DFT results

We ran PBEsol ΔSCF on r²SCAN+rVV10 geometries on a surface Cu atom (bonded to 9 Cu, and to 2 C of the adsorbate; 0.2 Å above the adsorbate-free surface's top heavy atom) beside intact adsorbed tricarbonyl(1,3-cyclohexadiene)ruthenium on Cu(111) (clean surface) (surface coverage 1.14 nm⁻²) (remark: its lab check passed, but had no case like this; partly dissociated, with a bond stretched by over 18%; at best metastable, as a reacted form is lower) and found that its E_B(Cu 2p3/2) (E_F = 0, calibrated to one experimental line) is 932.64 eV and its Cu 2p3/2 core-level shift with respect to the substrate line is -0.17 eV.